With RPBE, we obtain for C substituting for B complexed with a missing N atom in h-boron nitride (at the measured lattice, charge 0, Cs symmetry, atom: the defect's C, with 2 N as neighbours) a highest local vibrational mode (LVM) frequency with only this atom allowed to move of 969 cm-1.

With RPBE at r2SCAN's lattice, we obtain for a substitutional Sn atom complexed with interstitial Li in silicon-I (charge +1, C2v symmetry, atom: the defect's Li, with 9 Si and 1 Sn as neighbours) an ωE (stiffest axis, all other atoms clamped, 64-site cell, 1 k-point) of 406 cm-1.

Calculations on S substituting for C complexed with vanadium substituting for Si in 4H-silicon carbide (4H polytype, charge +1, C3v symmetry, atom: the defect's S, with 3 Si and 1 V as neighbours) with HSE06 at r2SCAN's lattice yield a highest local vibrational mode (LVM) frequency with only this atom allowed to move of 408 cm-1.

Calculations on Ag substituting for Cd complexed with P substituting for Te in zinc-blende cadmium telluride (charge -1, C3v symmetry, atom: the defect's P, with 1 Ag and 3 Cd as neighbours) with r2SCAN meta-GGA (remark: a nearby empty level may soften the modes too much) yield a highest local vibrational mode (LVM) frequency with only this atom allowed to move of 266 cm-1, an Einstein-oscillator wavenumber ν̃_E for one atom vibrating along its second-stiffest axis in an otherwise rigid lattice of 259 cm-1 and a single-atom vibrational frequency in the softest direction with all other atoms frozen of 219 cm-1.

With r2SCAN meta-GGA, we obtain for N substituting for O complexed with N substituting for O in rhombohedral perovskite lanthanum aluminate (charge +1, C1 symmetry, atom: one of the defect's two N, with 1 N, 2 Al and 4 La as neighbours) a highest local vibrational mode (LVM) frequency with only this atom allowed to move of 779 cm-1, an Einstein-oscillator wavenumber ν̃_E for one atom vibrating along its second-stiffest axis in an otherwise rigid lattice of 574 cm-1 and a single-atom vibrational frequency in the softest direction with all other atoms frozen of 406 cm-1.

Calculations on Ge substituting for Y complexed with interstitial H in bixbyite yttrium oxide (charge +2, C1 symmetry, atom: the defect's H, with 1 O and 3 Y as neighbours) with r2SCAN meta-GGA yield a highest local vibrational mode (LVM) frequency with only this atom allowed to move of 3210 cm-1, an Einstein-oscillator wavenumber ν̃_E for one atom vibrating along its second-stiffest axis in an otherwise rigid lattice of 933 cm-1 and a single-atom vibrational frequency in the softest direction with all other atoms frozen of 871 cm-1.